DFT results

initially bare amorphous InGaZnO$_4$ surface after substitution of 2 F for each of 7.7 O atoms per nm², removal of one surface atom as InF3(g), surface area of 1.16 nm² per cell by r²SCAN+rVV10 (remark: not checked against measurements; a rebuilt layer, which a real surface needn't reach; an upper bound; one patch of a glass that a learned potential made) => E$_{removal}$ (easiest site found, any ligands from the surface) 5.56 eV
bare Mo(110), reaction aniline → NHPh* + H* (by N-H scission), 1.12 nm² cell by r²SCAN+rVV10 (remark: this method missed its lab check on barriers) => E$_a$ from the adsorbed state 0.92 eV, transition-state energy relative to the separated reactants -2.55 eV
a-SiO$_2$ with 4.1 OH/nm², reaction O-H* + SiMe2(NMe2)2 → O-SiMe2(NMe2)* + HNMe2 (first ligand exchange), A = 1.45 nm² per surface cell by HSE06-D3(BJ)//r²SCAN+rVV10 (remark: not checked against measurements; one patch of a glass that a learned potential made) => ΔE$_{ads}$ before reaction (negative if bound) -1.28 eV, energy of the separated products relative to the separated reactants, at the best site found -1.49 eV
diamond cubic Si in #227, tantalum interstitial (Ta$_\text{i}$), optimal growth conditions for doping, Ta at -1.38 eV on a chemical-potential scale where the pure element is 0 by r²SCAN with HSE06 band edges (remark: a lower state may be missing; not checked against measurements) => E$_{form}$ at the VBM (q = +2) 3.42 eV, E$_{form}$ at the VBM (q = +1) 3.77 eV, E$_{form}$ at the VBM (q = 0) 4.34 eV, E$_{form}$ at the VBM (q = -1) 5.35 eV, formation energy with the Fermi level at midgap 4.34 eV
amorphous HfO2 with 6.7 OH per nm², reaction O-Hf(NMe2)3* + H2O → O-Hf(NMe2)2(OH)* + HNMe2 (co-reactant's ligand exchange; following O-H* + Hf(NMe2)4 → O-Hf(NMe2)3* + HNMe2; the grafted Hf is bonded to one O and one OH of the surface), 1.19 nm² cell by r²SCAN+rVV10 (remark: one patch of a glass that a learned potential made) => d(H–N) at the TS (bond formed) 1.31 angstrom, d(Hf–O) at the TS (bond formed) 3.61 angstrom, transition-state interatomic distance of the O–H bond broken in the reaction 1.20 angstrom, transition-state interatomic distance of the Hf–N bond broken in the reaction 2.20 angstrom, lower bound on the TS imaginary frequency 508 cm^-1
SiF(CH$_3$)$_3$ on the (0001) surface of ruthenium by detailed balance with unit sticking on optB88-vdW//rev-vdW-DF2 (remark: the same calculation in rev-vdW-DF2 missed its lab check on binding energies) => log10 k$_{des}$(200 °C) in s⁻¹ 10.1, log10 k$_{des}$(300 °C) in s⁻¹ 11.0, log10 k$_{des}$(400 °C) in s⁻¹ 11.6